DFT results

Q: What does LAK ΔSCF on r2SCAN geometries give for an In atom (neighbours O at 2.04, 2.09, 2.15 and 2.38 Å; H at 1.80 Å; nearest metal In at 3.29 Å; 1.68 Å from the defect) at an O vacancy holding one H (charge +1; as H on metal; the missing O was bonded to 3 In; nearest metals In at 1.7 Å, In at 2.0 Å, In at 3.3 Å, Zn at 3.5 Å and In at 3.6 Å) in amorphous indium-zinc oxide (2:1 In:Zn) (remark: not checked against measurements; a learned potential made the glass; includes a lasting rearrangement of the glass; without the cell's charged background, about 0.2 eV higher per unit of positive charge)?
A: The core-level In 3d binding-energy shift (relative to its element's mean in the defect-free film) is -0.16 eV.

Task: estimate the PBEsol ΔSCF on r2SCAN geometries result for In on Hf's site next to Si on Hf's site in monoclinic HfO2 [P21/c] (charge -1, atom: In with 7 O at 2.08 to 2.39 Å, part of the defect) (remark: such values missed their lab check, which had only other elements).
Answer: core-level In 3d binding-energy shift (relative to In on Hf's site at charge -1) 0.34 eV

Q: What does HSE06 ΔSCF on r2SCAN geometries give for an In atom (neighbours O at 2.07, 2.09, 2.11, 2.14 and 2.15 Å; nearest metal In at 2.96 Å; 2.2 Å from the defect) at an O vacancy (charge +2; the missing O was bonded to 4 In; nearest metals In at 2.2 Å, In at 2.5 Å, In at 2.5 Å, In at 2.6 Å and In at 3.1 Å) in amorphous In-Ga-Zn-O (In:Ga:Zn = 4:1:1) (remark: not checked against measurements; a learned potential made the glass; without the cell's charged background, about 0.2 eV higher per unit of positive charge)?
A: The core-level In 3d binding-energy shift (relative to its element's mean in the defect-free film) is 0.56 eV.

Q: What does LAK ΔSCF on r2SCAN geometries give for an In atom (neighbours O at 2.07, 2.08, 2.11, 2.12 and 2.26 Å; nearest metal Ga at 3.02 Å; 2.19 Å from the defect) at an O vacancy (charge +2; the missing O was bonded to 2 In and 1 Ga; nearest metals Ga at 2.1 Å, In at 2.2 Å, In at 2.4 Å, Ga at 2.9 Å and Ga at 3.4 Å) in amorphous In-Ga oxide (In:Ga = 1:2) (remark: not checked against measurements; a learned potential made the glass; without the cell's charged background, about 0.2 eV higher per unit of positive charge)?
A: The core-level In 3d binding-energy shift (relative to its element's mean in the defect-free film) is -0.06 eV.